Calculated properties

When CsCl-type CoFe (ε_biax = +2.4% in the (110) plane) is calculated with HISS, the calculated band gap is 0.00 eV. In the lab, unstrained CoFe (phase not stated) shows a band gap of 0 eV (metallic, no gap).
We ran HSE06 on ordered GaP0.8As0.2 (space group No. 44) and found that its calculated band gap is 2.16 eV. As measured, GaP0.8As0.2 (alloy, F-43m) has a band gap of 2.06 eV (polycrystal, indirect, photovoltaic and luminescence).
We ran DD-r2SCANH on Cs3Li3Sb2 (space group R-3m) and found that its calculated band gap is 2.28 eV.
We ran HSE06 on LiSn2Br5 (space group P1) and found that its calculated band gap is 2.44 eV.
We ran GFN1-xTB (tight binding) on HfSi5C6 (space group No. 146) (ε_biax = +3% in the (0001) plane) and found that its calculated band gap is 1.52 eV.
We ran HSE06 on ordered Rb0.5Li0.5Br (space group No. 71) (+1.5% [100] uniaxial strain, lateral dimensions fixed) and found that its calculated band gap is 5.37 eV.
We ran r2SCANh on Ag2InAlO4 (space group P-3m1) (on the lattice of Ag2InGaO4) and found that its calculated band gap is 1.85 eV.
We ran HSE06 on LaRu2In2B (space group No. 123) and found that its calculated band gap is 0.00 eV.